Compound & Symmetry & System & Method & Orientationally averaged electronic relative permittivity εr,∞ & Static refractive index n(0) averaged over directions \\
\hline
InAgCl4 & I-4 & at 3 GPa & AK13 & 2.910 & 1.706 \\